Computed values

| crystal | symmetry | system | method | remark | result |
|---|---|---|---|---|---|
| PbHg2ZnS4 | I-42m | - | DFT (r2SCAN) | - | lowest optical-branch frequency at the BZ center (negative for an imaginary mode) 15.91 cm^-1 |
| tetragonal ScRh2PtB | P4/mmm, no. 123 | - | WC | without LO-TO splitting | ω_max(Γ) 646 cm^-1 |
| C54 TiGe2 | Fddd | - | MS-PBEl | - | electronic density of states near the Fermi level (within about 0.2 eV) 0.350 states/eV per atom |
| monoclinic HfTh2O3I6 | Cm, no. 8 | - | SCAN | doubtful: it includes the strain energy of another functional's geometry | heat of formation -2.36 eV atom⁻¹ |
| Be3P2 | P63/mmc | - | r2SCAN+D4 | - | lowest optical-branch frequency at the BZ center (negative for an imaginary mode) -280.8 cm^-1; orientationally averaged electronic relative permittivity εr,∞ 9.351; orientationally averaged refractive index in the long-wavelength limit 3.058; birefringence n∥ − n⊥ relative to the optic axis 0.283 |
| orthorhombic WCr5 | Cmmm, no. 65 | - | DFT (PBEsol) | doubtful: it relaxed to a cell whose proportions differ from the given one's by over 8% | cell volume per atom 12.0 A^3/atom |
| monoclinic SbP5 | Cm, no. 8 | - | r2SCAN+D3(BJ) | without LO-TO splitting | ω_max(Γ) 459 cm^-1 |
| orthorhombic AgGa2Al5 | Fmmm, no. 69 | - | DFT (r2SCAN) | - | electronic density of states near the Fermi level (within about 0.2 eV) 0.303 states/eV per atom |
| tetragonal Nb5In | P4/mmm, no. 123 | +3.6% biaxial strain in the (001) plane, other dimensions held | hybrid DFT (HSE06) | without LO-TO splitting | ω_max(Γ) 209 cm^-1 |
| monoclinic TaAu5 | C2/m, no. 12 | -1.5% biaxial strain in the (001) plane | r2SCAN+D3(BJ)-ATM | doubtful | strain energy 4.298 meV atom⁻¹ |
| tetragonal Cu2InAlS4 | I-42m, no. 121 | -3% uniaxial strain along [001] | DFT (PBEsol) | - | lowest optical-branch frequency at the BZ center (negative for an imaginary mode) 67.48 cm^-1 |
| rhombohedral MgCd2Zn2O5 | R3m, no. 160 | +1% biaxial strain in the (10-10) plane | HISS | - | calculated bandgap 2.58 eV |